Simulation summary

- intermediate of the gas-phase ligand exchange Ni(CH2CHCH2)Cp + SiF4 → NiCpF + SiF3CH2CHCH2, spin singlet, original and newly formed bonds coexisting: ωB97X-D3(BJ) r(Si–C) for the bond made in the reaction 1.90 Å, MBO of the Si–C bond that forms in the reaction 0.99
- single Zn adatom at a close-packed step of fcc Co(100): RPBE (remark: the same calculation in r2SCAN+rVV10 missed its lab check on metal adatoms) adatom binding energy at the foot of the step, relative to the free atom (negative if bound) -1.397 eV
- a-In2O3, In atom (bonded to 5 O; 2.94 Å from the defect) at interstitial H (charge -1; as a hydroxyl; nearest metals In at 2.4 Å, In at 2.5 Å, In at 2.7 Å, In at 2.9 Å and In at 2.9 Å): r²SCAN (remark: such values missed their lab check, which had only other elements; a learned potential made the glass; it may ionize in a larger cell; metals trap two of the electrons, and in HSE06 such forms are almost never as stable as charge +1; includes a lasting rearrangement of the glass) ¹¹⁵In quadrupolar coupling constant C_Q 265 MHz, quadrupolar asymmetry parameter η_Q 0.78
- reaction H2* + F* → HF* + H* on Si-terminated Mo5Si3(110): r2SCAN+rVV10//rev-vdW-DF2 (remark: the same calculation in rev-vdW-DF2 missed its lab check; DFT didn't follow the whole path) activation energy relative to the separately adsorbed reactants 0.92 eV
- α-quartz silicon dioxide, sulfur–fluorine defect pair (S_O–F_i), lowest-energy configuration for each charge state: DD-r2SCAN (remark: not checked against measurements) ΔV_rel (q = -1, E_F = E_V) 43.4 Å3, Ω_rel for q = -1 with E_F at the conduction-band minimum 22.8 Å3, dΔE_f/dε for (001) in-plane biaxial strain (positive in tension), q = -1, ε_F = 0 at the VBM -186 meV/%, dE_f/dε for uniaxial stress ∥ [100] (ε > 0 in tension, q = -1, E_F = E_VBM, min. over orientations) -108 meV/%, maximum strain derivative of the defect formation energy over orientations, uniaxial tension along [100], charge state -1, Fermi level at the VBM -43 meV/%
- bare Ni(111), ordered monolayer of the sulfonic acid C12H26O3S (R-SO3H → RSO3* + ½ H2, R = dodecyl), 3.85 molecules per nm², 1 per cell: r2SCAN+rVV10 on rev-vdW-DF2 geometries (remark: not checked against measurements) monolayer formation energy per molecule from the uncoated substrate and the vapor (negative values favorable) -2.37 eV, bare-surface work function Φ_0 5.00 eV
- In-Ga-O in the amorphous phase (In:Ga at. ratio 1:5), O atom (bonded to 3 Ga; 3.67 Å from the defect) at an O vacancy (charge +2; the missing O was bonded to 3 Ga; nearest metals Ga at 2.0 Å, Ga at 2.0 Å, Ga at 2.3 Å, Ga at 2.8 Å and Ga at 3.0 Å): HSE06 on r2SCAN geometries (remark: such values missed their lab check; a learned potential made the glass) ¹⁷O quadrupolar coupling constant C_Q 5.12 MHz
- clean Pt(111) surface, Cl atom (in Cl2Ti; bonded to Ti; one of 2 alike) of the adsorbed product of the step TiCl3* → TiCl2* + Cl* (earlier: TiCl4 dissociates at its bond to Cl), θ = 0.94 nm⁻²: PBEsol ΔSCF on r2SCAN+rVV10 geometries (remark: its lab check passed, but had no case like this; the program warned about the relaxation's electronic state; the product may have lower forms) Cl 2p3/2 binding energy (referenced to the Fermi level, calibrated to one measured line) 197.96 eV
- diffusion of the interstitial C along the coincidence interface of tetragonal MoSi2(110) with N-terminated wurtzite AlN(000-1), domain-matched at 4:9 surface unit cells, 0.1° twist, AlN carrying strains of -2.8% and -3.1%: GGA-PBEsol (remark: the same calculation in r2SCAN missed its lab check; an idealized interface) ΔE_seg (reference: same defect in bulk MoSi2, negative = segregation favored) -3.34 eV
- pair of neutral Os and Ir atoms in vacuum, lowest-energy state found, with respect to the isolated atoms: scalar-relativistic CCSD(T) (remark: not checked against measurements) interaction potential at an internuclear distance of 0.45 Å 7683.2 eV, interaction potential at an internuclear distance of 0.5 Å 5382.3 eV, interaction potential at an internuclear distance of 1 Å 301.5 eV
- otherwise clean Si(111)-2×2 with adatoms, reaction F* + H* → HF(g) (recombinative desorption) at an adatom and the nearest rest atom (Ge-F and Ge-H), cell cross-section 1.54 nm² parallel to the surface: rev-vdW-DF2//r2SCAN+rVV10 (remark: r2SCAN+rVV10 missed its lab check on barriers) activation energy E_a 1.72 eV, reverse activation energy from the adsorbed products 0.36 eV
- Si52N56H16 supercell representing Si-rich amorphous SiN:H with 13 at% H, reaction Si-Si + H2 → Si-H + H-Si of one molecule with one Si-Si bond, Si–Si scission at a site chosen as representative, 2.43 Å bond, target Si bound to 1 H, 2 N and 1 Si, leaving-group Si to 3 N and 1 Si at 91°, 98° and 145° to the cleaved bond: rev-vdW-DF2 on r2SCAN+rVV10 geometries (remark: barely checked against measurements; the glass is a bond-switching model; other bonds change too; probably about 0.2 eV too low, to judge by coupled cluster on molecules) barrier height ΔE‡ relative to the infinitely separated molecule and glass 2.23 eV, barrier height from the molecule's lowest-energy configuration adjacent to the bond 2.30 eV